| formula | symmetry | case | theory | remark | result |
|---|---|---|---|---|---|
| LiAlTe2 | I-42d | Co substituting for Al, 1 in 10 | MACE-MPA-0 (machine-learned potential) | - | substitution energy 2.30 eV |
| In<sub>5</sub>GaN<sub>6</sub> | R3, No. 146 | neutral V<sub>N</sub> (site 3 of 4), 24-atom cell | r²SCAN | - | mean outward shift of the defect site's first shell of neighbours -0.089 Å; largest shift of a host atom 0.096 Å |
| HfTaSe | P4/nmm, No. 129 | - | optB86b-vdW | - | density of states within about 0.4 eV of the Fermi level 0.575 states/eV per atom |
| ZrNiCuSi<sub>2</sub> | I-4m2, No. 119 | - | PBEsol | - | bulk modulus 174 GPa |
| TiMnS4 | P2/m | sheet, 2 layers | PBEsol+SOC | - | work function 5.81 eV |
| TaVW4 | P4/mmm | (110) surface, 8.9 Å film | HSE06 | doubtful: it includes the strain energy of another functional's geometry | surface energy 3.43 J/m² |
| ordered Hf<sub>0.875</sub>Ti<sub>0.125</sub>C | P4/mmm, No. 123 | neutral O<sub>i</sub>, 32-atom cell | PBEsol+DMFT | - | largest lasting moment of a d shell in the paramagnet 0.031 μB; largest instantaneous moment of a d shell 1.475 μB |
| MgCr<sub>4</sub>S<sub>8</sub> | R-3m, No. 166 | Fe<sub>Cr</sub> (site 2 of 2), 1 in 8 | r²SCAN | - | substitution energy 1.33 eV |
| BaAgSi | P213 | (001) surface, 13.6 Å film | PBEsol | - | surface energy 0.84 J/m² |
| ordered ScSn<sub>0.5</sub>Ge<sub>0.5</sub>SbTe<sub>4</sub> | Pm, No. 6 | - | PET-OMat-S (machine-learned potential) | doubtful: it includes the strain energy of another functional's geometry | energy of mixing from ScSnSbTe4 and ScGeSbTe4 in the R3m structure 1.428 meV/atom |
| MgYAu<sub>2</sub> | P4/mmm, No. 123 | (110) surface, 4.8 Å film | MS0 | - | work function 3.54 eV |
| CoNi3Ge2Si2 | Amm2 | neutral Si vacancy (10-fold site), 32-atom cell, from the pure elements | r2SCAN+SOC | doubtful: it includes the strain energy of another functional's geometry | formation energy 2.12 eV |
| Cu6MnWSe8 | P-4m2 | P substituting for Se (next to 3 Cu and 1 Mn), 1 in 16 | PBEsol | - | net spin moment of the cell 5 μB; largest spin moment on one atom 2.917 μB |
| MgScGa | Pnma, No. 62 | - | PBEsol | - | volume 19.6 Å³ per atom |
| MgNi2O4 | I41/amd | - | HSE06 | - | calculated widest gap near the Fermi level 1.741 eV; calculated gap between filled and empty levels 1.741 eV; largest spin moment on one atom 0.879 μB |
| NbV<sub>6</sub>Mo<sub>2</sub> | - | (001) slab, about 9 Å thick (on the ordered crystal's own axes), with Ti for the outermost V | HSE06 | - | density of states within about 0.2 eV of the Fermi level 0.863 states/eV per atom |